First-principles data

According to HISS, an O vacancy near the polar 4H-SiC/SiO2 interfaces (model 3) (depth 1.1 Å from interface 1 into amorphous SiO2, 4H-SiC Si face (0001), site bonded to 2 Si) (remark: one site in one model; a metastable level in HSE06; the same calculation in HSE06 missed its lab check) has a transition level above valence band of 4H-SiC (+2/+1) of 1.06 eV and a transition level above valence band of 4H-SiC (+1/0) of 0.99 eV.